Calculated properties

compound  symmetry  theory  shear modulus of elasticity [GPa]  Young's modulus [GPa]
cesium hexatantalate (Cs8Ta6O19)  I4/m  r²SCAN  9  23
Cs2Te2  Pbam  r2SCAN+rVV10  10  25